Simulation summary

- MnO(OH) [P2₁]: r²SCAN+U density ρ 4.36 g/cm3 [experimental value: MnO(OH) (manganite, P21/c): density 4.3 g/cm³ (specific gravity)]
- Ti2CH [Fd-3m]: r2SCAN meta-GGA density ρ 4.57 g/cm3, cohesive energy (E_coh) 5.59 eV per atom, Fermi-level density of states 0.45 per eV per atom
- Tl₄SnTe₃ [R-3m]: r²SCAN+rVV10 density ρ 8.10 g/cm3, signed distance to the hull of all other phases (positive above) 28 meV/atom, cohesive energy (E_coh) 2.85 eV per atom [experimental value: Tl4SnTe3 (tetragonal, I4/mcm): density 8.6 g/cm³ (directly measured)]
- Na₂Tl₄PbBi [I4/mmm]: DFT (PBEsol) density ρ 9.57 g/cm3, Fermi-level density of states 0.42 per eV per atom
- Cu₂Te [P-3m1]: r2SCAN meta-GGA density ρ 7.19 g/cm3, cohesive energy (E_coh) 3.40 eV per atom, Fermi-level density of states 0.129 per eV per atom [experimental value: Cu2Te (hexagonal, P6/mmm): density 7.27 g/cm³; Cu2Te (phase not stated): cohesive energy 3.18 eV per atom (heats of formation)]
- ZnMnWBr₇ [C2/m]: r²SCAN+U+rVV10 density ρ 4.90 g/cm3
- CsLi₂BP₂ [I4/mmm]: r2SCAN meta-GGA density ρ 2.71 g/cm3, signed distance to the hull of all other phases (positive above) 58 meV/atom, cohesive energy (E_coh) 3.40 eV per atom
- NOI [C2/m]: r²SCAN+D4 density ρ 3.64 g/cm3, signed distance to the hull of all other phases (positive above) 324 meV/atom
- K₂FeF₆ [Fm-3m]: DFT (PBE) density ρ 2.84 g/cm3, signed distance to the hull of all other phases (positive above) -35 meV/atom, cohesive energy (E_coh) 3.97 eV per atom, Fermi-level density of states 1.16 per eV per atom
- KVO₃ [C2/m]: r2SCAN meta-GGA density ρ 2.91 g/cm3, signed distance to the hull of all other phases (positive above) 38 meV/atom, cohesive energy (E_coh) 5.31 eV per atom [experimental value: KVO3 (orthorhombic, Pbcm): density 2.848 g/cm³ (calculated from measured cell, X-ray density)]
- Pb2Bi2O4S [Cmmm]: rev-vdW-DF2 density ρ 7.84 g/cm3, signed distance to the hull of all other phases (positive above) 109 meV/atom
- EuPt₄Ag [F-43m]: r2SCAN meta-GGA density ρ 15.84 g/cm3, signed distance to the hull of all other phases (positive above) -19 meV/atom, cohesive energy (E_coh) 5.27 eV per atom, Fermi-level density of states 0.94 per eV per atom
- Rh₂Si [Pnma]: DFT (PBE) density ρ 9.65 g/cm3, signed distance to the hull of all other phases (positive above) -45 meV/atom, cohesive energy (E_coh) 6.06 eV per atom, Fermi-level density of states 0.83 per eV per atom [experimental value: density 9.899 g/cm³ (PbCl2 type, X-ray density)]
- Dy3InN [Pm-3m]: r2SCAN meta-GGA density ρ 9.30 g/cm3, Fermi-level density of states 0.37 per eV per atom
- cubic double perovskite Sr₂CrReO₆: r2SCAN meta-GGA density ρ 7.11 g/cm3, signed distance to the hull of all other phases (positive above) -43 meV/atom, cohesive energy (E_coh) 5.77 eV per atom, Fermi-level density of states 0.26 per eV per atom
- NaRuO₂ [C2/m]: r2SCAN meta-GGA density ρ 6.02 g/cm3, signed distance to the hull of all other phases (positive above) 60 meV/atom, cohesive energy (E_coh) 4.57 eV per atom, Fermi-level density of states 0.11 per eV per atom
- KMnF₂ [Pmmm]: r²SCAN+U density ρ 3.22 g/cm3, signed distance to the hull of all other phases (positive above) 285 meV/atom
- AgMnCl₃ [P6₃22]: r²SCAN+rVV10 density ρ 3.95 g/cm3, cohesive energy (E_coh) 3.35 eV per atom
- BaGa₂SiSe₆ [P1]: r²SCAN+rVV10 density ρ 4.94 g/cm3, signed distance to the hull of all other phases (positive above) -11 meV/atom, cohesive energy (E_coh) 3.99 eV per atom [experimental value: BaGa2SiSe6 (trigonal, R3): density 4.984 g/cm³ (calculated from X-ray cell)]
- orthorhombic Sr₂Si: r²SCAN+rVV10 density ρ 3.42 g/cm3, signed distance to the hull of all other phases (positive above) -37 meV/atom, cohesive energy (E_coh) 3.38 eV per atom
- Li₂Cu₂O₃ [Immm]: r2SCAN meta-GGA density ρ 4.16 g/cm3, cohesive energy (E_coh) 4.06 eV per atom
- La₃Y₅Mg₅Zn₂ [I4mm]: r2SCAN meta-GGA density ρ 4.42 g/cm3, signed distance to the hull of all other phases (positive above) 18 meV/atom, cohesive energy (E_coh) 3.09 eV per atom, Fermi-level density of states 0.90 per eV per atom
- La3BiO6 [Pm]: r2SCAN meta-GGA density ρ 7.36 g/cm3, signed distance to the hull of all other phases (positive above) 27 meV/atom, cohesive energy (E_coh) 6.18 eV per atom
- Hf2N2S [P-3m1]: r2SCAN meta-GGA density ρ 9.73 g/cm3, signed distance to the hull of all other phases (positive above) 15 meV/atom, cohesive energy (E_coh) 7.03 eV per atom